formula & symmetry & system & theory & remark & result \\
\hline
LaNi$_{4}$Pd & #65 & - & r2SCAN+rVV10 & - & mean density of states in a window of roughly ±0.4 eV centred on E$_{F}$ 0.877 states/eV per atom; spin polarization near the Fermi level -56.53 %; largest local magnetic moment (spin contribution) 0.552 μB \\
Nb$_{3}$Rh & #223 & Au incorporated on the Rh sublattice (Au$_{\mathrm{Rh}}$), 12.5% Au substitution & r2SCAN & - & mean density of states in a window of roughly ±0.4 eV centred on E$_{F}$ 0.892 states/eV per atom \\
Al$_{12}$NiRu & #38 & neutral Al-site vacancy (V$_{\mathrm{Al}}$) (next to 9 Al, 1 Ni and 1 Ru), 28-atom supercell & HISS & doubtful: a label or description may not fit the structure that was computed & mean density of states in a window of roughly ±0.4 eV centred on E$_{F}$ 0.286 states/eV per atom \\
AgAlCdSc & #47 & - & PBEsol & - & mean density of states in a window of roughly ±0.4 eV centred on E$_{F}$ 0.669 states/eV per atom \\
GeRh$_{4}$TiZn$_{2}$ & #123 & Al incorporated on the Ge sublattice (Al$_{\mathrm{Ge}}$), 1/4 substitution & r2SCAN & - & mean density of states in a window of roughly ±0.4 eV centred on E$_{F}$ 0.262 states/eV per atom \\
Ga$_{5}$YZn & #123 & In incorporated on the Ga sublattice (In$_{\mathrm{Ga}}$) (11-fold site), 1/20 substitution & WC & - & mean density of states in a window of roughly ±0.4 eV centred on E$_{F}$ 0.349 states/eV per atom \\
Co$_{4}$Fe$_{2}$Mn$_{2}$Pd & #12 & - & PBEsol & doubtful & mean density of states in a window of roughly ±0.4 eV centred on E$_{F}$ 1.297 states/eV per atom; spin polarization near the Fermi level -22.12 %; largest local magnetic moment (spin contribution) 2.184 μB; excess enthalpy over a mechanical mixture of C2/m Fe$_{2}$PdMn$_{6}$ and C2/m Fe$_{2}$PdCo$_{6}$ 7.305 meV atom⁻¹ \\
BaSrPt8B2 & P6/mmm & - & HSE06 & - & mean density of states in a window of roughly ±0.4 eV centred on E$_{F}$ 0.359 states/eV per atom \\
N$_{2}$TaY & #166 & O incorporated on the N sublattice (O$_{\mathrm{N}}$), 1/14 substitution & PBEsol & - & mean density of states in a window of roughly ±0.4 eV centred on E$_{F}$ 0.334 states/eV per atom \\
CoGaNbRh & #119 & Sn incorporated on the Ga sublattice (Sn$_{\mathrm{Ga}}$), 12.5% Sn substitution & PBEsol & - & mean density of states in a window of roughly ±0.4 eV centred on E$_{F}$ 0.617 states/eV per atom \\
Ag$_{3}$CuLa$_{2}$Sn$_{4}$ & #115 & neutral Ag antisite on the Sn site (Ag$_{\mathrm{Sn}}$) (site 2 of 3), 30-atom supercell & LDA & - & mean density of states in a window of roughly ±0.4 eV centred on E$_{F}$ 0.390 states/eV per atom \\
AuGaZn$_{4}$ & #123 & Si incorporated on the Ga sublattice (Si$_{\mathrm{Ga}}$), 1/4 substitution & r2SCAN & - & mean density of states in a window of roughly ±0.4 eV centred on E$_{F}$ 0.240 states/eV per atom \\
Y4ScSe7 & Cm & neutral Y vacancy (site 1 of 4), 36-atom cell & SOGGA & - & mean density of states in a window of roughly ±0.4 eV centred on E$_{F}$ 0.056 states/eV per atom \\
F$_{8}$LaPd$_{2}$ & #12 & Rh incorporated on the Pd sublattice (Rh$_{\mathrm{Pd}}$), 1/6 substitution & r2SCAN+rVV10 & doubtful: the cells may be in different spin or electronic states, so their differences needn't come from the stated change & mean density of states in a window of roughly ±0.4 eV centred on E$_{F}$ 0.097 states/eV per atom \\
GeMn$_{2}$Ni$_{3}$ & #166 & - & HSEsol & - & mean density of states in a window of roughly ±0.4 eV centred on E$_{F}$ 0.345 states/eV per atom; spin polarization near the Fermi level -26.14 %; largest local magnetic moment (spin contribution) 4.262 μB \\
Ca2Zn4Ga3Si & P-4m2 & Ag substituting for Zn (site 3 of 3), 1 in 12 & HSE06 & doubtful & mean density of states in a window of roughly ±0.4 eV centred on E$_{F}$ 0.274 states/eV per atom \\